First-principles data

| compound | space group | system | theory | result |
|---|---|---|---|---|
| Mg₂Ti₃O₈ (210) surface | P4₃32 | - | DFT-r2SCAN | surface energy per unit area 1.13 J/m^2 |
| MgAl4 | I4/mmm | - | DFT-r2SCAN | ΔH_f 0.02 eV per atom |
| Cu₂Hg₃Ga₂S₂Cl₆ | P1̄ | - | HSEsol, of the electrons alone, at long wavelengths | optical anisotropy Δn 0.451; refractive index n 1.938 |
| MoAlGe | P3₂12 | - | DFT-r2SCAN | crystal density 7.26 g/cm³; decomposition energy ΔE_d (compound minus competing phases) -12 meV/atom; cohesive energy 4.63 eV per atom; total DOS at the Fermi energy 0.65 per eV per atom |
| CdGa₂SnP₄ (211) surface | P4̄2m | - | r2SCAN+rVV10 | surface energy per unit area 0.99 J/m^2 |
| Tl₂Hg₄AlCl₉ | P1 | - | HSEsol | ΔH_f -0.98 eV per atom |
| Pd3As2Se8 | P-3m1 | - | DFT-HSE06 | calculated E_g^dir 1.05 eV |
| Cu₃In₂CrO₆ | P6₃/mcm | - | r2SCAN+U | compression modulus 149 GPa |
| Ni₄CoO₈ | R3̄m | - | r2SCAN+U | calculated E_g^dir 0.63 eV |
| Ga3AlSb2As2 | P-4m2 | - | r2SCAN+rVV10 | crystal density 5.14 g/cm³; decomposition energy ΔE_d (compound minus competing phases) 31 meV/atom; cohesive energy 3.40 eV per atom |
| Ti₂WC₃ | C2/m | - | DFT-r2SCAN | compression modulus 306 GPa |
| Ca₇Nb₈O₂₄ | Pm | wavelength: 633, thickness: 10 | DFT-r2SCAN | minimum plasma energy over polarizations 3.51 eV; second-highest principal plasma energy divided by the highest 0.97; transparency bandwidth above the lowest plasmon energy 2.55 eV; reflectance at 633 nm 16 %; −ε_1/ε_2 at 633 nm 0.00; CIE 1976 lightness (L*) 23 |